DFT results

r2SCAN predicts that Sb substituting for Si at the coincidence interface of Si-terminated CoSi2(111) with Ta-terminated WC-type TaN(0001) (substituting for Si 2.4 Å from the interface plane, one solute atom per 0.86 nm², matched at 7:12 surface cells, rotated by 10.9°, TaN strained by -2.2% and -2.2%) (remark: not checked against measurements; an idealized interface, with no sites tried inside the TaN) has a segregation energy from a substitutional site in bulk CoSi2 (negative if bound) of -0.17 eV.
PBEsol gives S substituting for Co at the Σ3 (112)[1-10] symmetric tilt boundary in fluorite CoSi2 (one solute atom per 1.04 nm²) (remark: not checked against measurements) a segregation energy from a substitutional site in bulk CoSi2 (negative if bound) (most stable site) of -0.51 eV.
r2SCAN predicts that CoSi2(111) (Si-terminated)/3C-SiC(111) (Si-terminated) CSL interface with Cu in place of Co (substituting on the most open Co site, one solute atom per 1.10 nm², matched at 9:13 surface cells, rotated by 13.9°, SiC strained by 1.5% and 1.5%) (remark: not checked against measurements; an idealized interface, with no sites tried inside the SiC) has a segregation energy from a substitutional site in bulk CoSi2 (negative if bound) of 0.08 eV.
r²SCAN+rVV10 predicts that Ta substituting for Si at the coincidence interface of Si-terminated CoSi2(111) with two sheets of graphene (substituting on the most open Si site, one solute atom per 1.10 nm², matched at 3:7 surface cells, rotated by 10.9°, graphene strained by 0.1% and 0.1%) (remark: not checked against measurements; an idealized interface, with no sites tried inside the graphene) has a segregation energy from a substitutional site in bulk CoSi2 (negative if bound) of 0.17 eV.